Computed values

Ag5Zn2Al2 (P-1) by r2SCAN meta-GGA -> elastic constant (C46) -1.1 GPa
K2Co3S4 (Fmmm, #69) by r²SCAN+SOC -> orbital moments (spins along c, S) 0.001 μB, orbital moments (spins along a, S) 0.002 μB
VFePt (Cmcm, #63) by r2SCAN meta-GGA -> field gradient Vzz (Pt) 5.44 ×10²¹ V/m², field gradient's asymmetry (Pt) 0.12
Cu2ZnGeTe2S2 (C2, #5) by r2SCAN meta-GGA -> rms displacement along one axis at 298 K (Cu) 0.123 Å, rms displacement along one axis at 298 K (Zn) 0.112 Å, rms displacement along one axis at 298 K (Ge) 0.091 Å, rms displacement along one axis at 298 K (Te) 0.095 Å, rms displacement along one axis at 298 K (S) 0.095 Å